Compound	System	Functional	Remark	Energy relative to AbBcA BcAaB stacking [meV per unit cell]	Interlayer spacing between the facing atomic planes [Å]
bilayer of α-In2Se3-type Al2Te3 (fourfold side up) on α-In2Se3-type Al2Te3 (fourfold side down) in AbBcA AbCcA stacking	sites labeled bottom to top, uppercase for anions and lowercase for cations	LDA	not checked against measurements	94.12	4.111